According to HISS, the (11-20) surface of RbMgRhCl6 (P312) (12.5 Å film) has a calculated band gap of 3.42 eV.
According to PBEsol, a La atom occupying a Sr lattice site in SrNi2Si2N (I4/mmm, tetragonal) (1 out of 5) has a substitution energy of -0.83 eV.
According to LDA, a Pd atom occupying an Ir lattice site in TiFeIrGa (F-43m, cubic) (1 out of 8) (remark: doubtful: it includes the strain energy of another functional's geometry) has a substitution energy of 0.88 eV.
According to PBEsol, Ga3SiCP2N (Pm) has a calculated band gap of 0.34 eV.
According to r2SCAN-L, LaTeSe2O (P4/nmm) has a density of states within about 0.2 eV of the Fermi level of 0.157 states/eV per atom.
At the HSE06 level, a (101)-oriented surface of Sc2GaSn3 (I4_1/amd, tetragonal) (8.2 Å thin film) shows a density of states within about 0.2 eV of the Fermi level of 0.469 states/eV per atom.
According to PBEsol, Ti4Nb3C3N4 (I4mm) has a formation energy of -1.32 eV per atom.
According to r2SCAN, a C atom occupying a N lattice site (site 3 of 4) in ordered In0.5Ga0.5N (Pc, monoclinic) (1 out of 16) has a substitution energy of 3.30 eV.